DFT results

| compound | case | method | remark | bond length d(O-Ga) [Å] | surface–adsorbate O–Ta bond length [Å] |
|---|---|---|---|---|---|
| clean β-Ga₂O₃(010) surface | surface O atom (bonded to Ga, and to Ta of the adsorbate; level with the adsorbate-free surface's top heavy atom) beside reacted TaCl5 (split into Cl4Ta (on Ga and O) and Cl (on Ga)), surface concentration Γ = 0.73 nm⁻² | r²SCAN+rVV10 | the surface is metastable, as it has a lower form; other products may be lower | 1.87 | 1.85 |